Calculated properties

With r²SCAN + spin-orbit coupling + Boltzmann transport with a constant mean free path, we obtain for AuCa₃ (space group Pnma) (relaxed using the r2SCAN functional, c the shortest axis and b the longest) (remark: the same calculation in r2SCAN missed its lab check) an apparent carrier density from the size of the mean Hall coefficient at 295 K of 2.17 ×10²² cm⁻³ and a Hall mobility at 295 K per nm of mean free path of 1.09 cm²/(V s).
Calculations on a C atom (in C3H9Si; bonded to 3 H and Si; one of 3 alike) of the adsorbed product of the step N-H* + SiMe3(NMe2) → N-SiMe3* + HNMe2 on Si(100)-(2×1), with one NH2 and one H on each dimer, and every NH2 on the same side of the row (coverage 0.85 per nm²) with r²SCAN on r²SCAN+rVV10 geometries (remark: the product may have lower forms) yield a Bader charge of C (ground state) of -0.76 e, a Bader charge of C (with the core hole, counting its charge) of -1.40 e, an adsorbate's gain of Bader electrons with the core hole (which overstates the charge transfer) of 0.09 and a range of the initial-state C 1s shifts over the like atoms (highest less lowest) of 0.18 eV.
Calculations on an inhibitor layer of dichlorodimethylsilane (bound by SiMe2Cl2 → SiC2H5Cl2* + ½ H2) on clean Ru(0001) (slab cell with a surface area of 1.57 nm²) with r²SCAN+rVV10 (remark: this method missed its lab check on layers' densities and losses) yield a reaction energy per added molecule (from 0 to 0.6 per nm²) of -0.85 eV.
Calculations on a free-standing (10-10) film of 6 cation layers cut from wurtzite (P63mc) GaN (2×1 cell, with 2 HF taken up on each face per 33 Å² cell) with r²SCAN+rVV10 (remark: not checked against measurements) yield a mean bond length of F bound to 1 cation (at the surface) of 1.78 Å, a mean Bader charge of F bound to 1 cation (at the surface) of -0.74 e, a mean bond length of N bound to 4 cations (at the surface) of 1.94 Å, a mean Bader charge of N bound to 4 cations (at the surface) of -1.62 e, a mean bond length of NH bound to 3 cations (at the surface) of 1.95 Å and a mean Bader charge of NH bound to 3 cations (at the surface) of -1.04 e.
With PBEsol ΔSCF on r²SCAN+rVV10 geometries, we obtain for a C atom (bonded to 2 H and 2 C; one of 2 alike) of intact adsorbed (benzene)(1,3-cyclohexadiene)ruthenium on RuAl(110) (clean surface) (surface coverage 1.00 nm⁻²) (remark: not checked against measurements; partly dissociated, with a bond stretched by over 18%; at best metastable, as a reacted form is lower; the hole is probably overscreened in this small cell; a charge-transfer final state, so the main line may lie higher) a core-level C 1s binding-energy shift (relative to C bonded to 2 H and 2 C in gaseous Ru(C6H6)(chd), after adding the adsorbate-free surface's work function) of 0.46 eV.
With scalar-relativistic CCSD(T), we obtain for the isolated neutral K–Cr diatomic system (lowest-energy electronic solution found, vs. two non-interacting atoms) (remark: not checked against measurements) an interaction energy (1.1 Å apart) of 51.49 eV, an interaction energy (1.2 Å apart) of 34.98 eV, an interaction energy (1.3 Å apart) of 24.61 eV, an interaction energy (1.4 Å apart) of 16.62 eV, an interaction energy (1.5 Å apart) of 11.36 eV and an interaction energy (1.6 Å apart) of 7.821 eV.
With TASK, we obtain for dangling bond on a silicon atom with two Si and one O nearest neighbors, in the vicinity of the HfSiO₄/Si(001) interface (in the silicon, 0.7 Å away from interface 1 with HfSiO₄, top (001) face) (remark: one site in one model; the same calculation in HSE06 failed its lab check) a transition level above valence band of Si (+1/0) of 0.03 eV and a transition level above valence band of Si (0/-1) of 0.95 eV.
With r2SCAN, we obtain for a Ga atom (bonded to 4 O; 3.93 Å from the defect) at an O vacancy holding one H (charge +1; as H on metal; the missing O was bonded to 1 In, 1 Ga and 2 Zn; nearest metals Ga at 1.9 Å, In at 2.3 Å, Zn at 2.6 Å, Zn at 3.1 Å and In at 3.6 Å) in InGaZnO₄ with an amorphous structure (remark: not checked against measurements; a learned potential made the glass; includes a lasting rearrangement of the glass; without the cell's charged background, about 0.2 eV higher per unit of positive charge; with the core hole its sign may differ) an initial-state Ga 1s binding-energy shift (relative to its element's mean in the defect-free film) of -0.35 eV and an initial-state Ga 1s binding-energy shift (relative to the same atom without the defect) of -0.44 eV.